First-principles data

| Crystal | System | Functional | Remark | Result |
|---|---|---|---|---|
| neutral Pt atom interacting with a neutral Hg atom in vacuum | lowest electronic state found, relative to the separate atoms | scalar-relativistic PBE0 | not checked against measurements | interaction energy (1 Å apart) 361.3 eV; interaction energy (1.1 Å apart) 231.8 eV |
| neutral Ca atom interacting with a neutral Co atom in vacuum | lowest electronic state found, relative to the separate atoms | scalar-relativistic PBE0 | not checked against measurements | interaction energy (1.1 Å apart) 35.29 eV; interaction energy (1.2 Å apart) 20.83 eV; interaction energy (1.3 Å apart) 11.99 eV; interaction energy (1.4 Å apart) 6.815 eV; interaction energy (1.5 Å apart) 3.966 eV; interaction energy (1.6 Å apart) 2.511 eV |
| an isolated pair of neutral La and Bi atoms | lowest electronic state found, relative to the separate atoms | scalar-relativistic ωB97M-V | not checked against measurements; lacks spin-orbit coupling, which matters here | interaction energy (1.2 Å apart) 176.2 eV; interaction energy (1.3 Å apart) 121.4 eV; interaction energy (1.4 Å apart) 84.72 eV; interaction energy (1.5 Å apart) 59.39 eV; interaction energy (1.6 Å apart) 41.61 eV; interaction energy (1.8 Å apart) 19.68 eV |
| neutral Mo atom interacting with a neutral Ag atom in vacuum | lowest electronic state found, relative to the separate atoms | scalar-relativistic Hartree-Fock | not checked against measurements | interaction energy (0.3 Å apart) 11556.1 eV; interaction energy (0.35 Å apart) 7958.2 eV; interaction energy (0.4 Å apart) 5482.3 eV; interaction energy (0.45 Å apart) 3888.0 eV; interaction energy (0.5 Å apart) 2853.3 eV; interaction energy (0.6 Å apart) 1639.1 eV |
| neutral He atom interacting with a neutral Cl atom in vacuum | lowest electronic state found, relative to the separate atoms | scalar-relativistic CCSD(T) | not checked against measurements | interaction energy (0.25 Å apart) 579.5 eV; interaction energy (0.3 Å apart) 412.0 eV; interaction energy (0.35 Å apart) 299.1 eV; interaction energy (0.4 Å apart) 219.1 eV; interaction energy (0.45 Å apart) 161.5 eV; interaction energy (0.5 Å apart) 119.8 eV |
| neutral Ar atom interacting with a neutral K atom in vacuum | lowest electronic state found, relative to the separate atoms | scalar-relativistic Hartree-Fock | not checked against measurements | interaction energy (1.6 Å apart) 16.66 eV; interaction energy (1.8 Å apart) 8.782 eV; interaction energy (2 Å apart) 4.531 eV; interaction energy (2.2 Å apart) 2.325 eV; interaction energy (2.4 Å apart) 1.211 eV; interaction energy (2.6 Å apart) 0.657 eV |
| an isolated pair of neutral He and Lu atoms | lowest electronic state found, relative to the separate atoms | scalar-relativistic Hartree-Fock | not checked against measurements | interaction energy (1.4 Å apart) 5.086 eV; interaction energy (1.5 Å apart) 3.440 eV; interaction energy (1.6 Å apart) 2.354 eV; interaction energy (1.8 Å apart) 1.181 eV; interaction energy (2 Å apart) 0.676 eV; interaction energy (2.2 Å apart) 0.437 eV |
| neutral Pd atom interacting with a neutral Re atom in vacuum | lowest electronic state found, relative to the separate atoms | scalar-relativistic LDA | not checked against measurements | interaction energy (0.9 Å apart) 398.2 eV; interaction energy (1 Å apart) 239.1 eV |